## BaCaZn2Sn2 (#44)
r2SCAN meta-GGA results
calculated electronic band gap: 0.00 eV

## RbMg4Sb3 (#123), +1% uniaxial strain along [001]
HSE06 hybrid DFT results
calculated electronic band gap: 1.40 eV

## N2S7 (#2)
HSE06+D3(BJ) results
calculated electronic band gap: 3.01 eV

## Ca2CoNi3 (C2/m), +3.6% uniaxial strain along [010]
HSE06 hybrid DFT results
calculated electronic band gap: 0.00 eV

## Nb2VReS8 (#44)
HISS+SOC results
calculated electronic band gap: 0.00 eV

## Sr6CSeCl6 (#123)
r²SCAN0 results
calculated electronic band gap: 0.59 eV

## zinc-blende cadmium(II) sulfide (#216)
HSE06 hybrid DFT results
calculated electronic band gap: 2.11 eV
experimental value: band gap = 2.42 eV (sphalerite, 298 K)

## TaW3S4Se4 (#44), -1.6% biaxial strain in the (010) plane
HSE06+D3(BJ) results
calculated electronic band gap: 0.00 eV

## FeCu2Zn (#123)
r2SCAN meta-GGA results
calculated electronic band gap: 0.00 eV

## PbHgSeTe (P4mm)
HSE06 hybrid DFT results
calculated electronic band gap: 0.00 eV

## FeMg6Ge2 (#189), -1.5% biaxial strain in the (11-20) plane
HSE06 hybrid DFT results
calculated electronic band gap: 0.00 eV

## Fe13Ge3 (Pm-3m), +1.5% biaxial strain in the (001) plane
DFT (PBEsol) results
calculated electronic band gap: 0.00 eV

## Pb5SnSe6 (#12)
HSE06 hybrid DFT results
calculated electronic band gap: 0.56 eV

## LiTiSe2 (#166), on the lattice of LiCrSe2
HSE06 hybrid DFT results
calculated electronic band gap: 0.00 eV

## TiNbMo6 (#123)
LAK results
calculated electronic band gap: 0.00 eV

## xenon(II) fluoride (XeF2) (#139)
DD-PBE0 results
calculated electronic band gap: 7.22 eV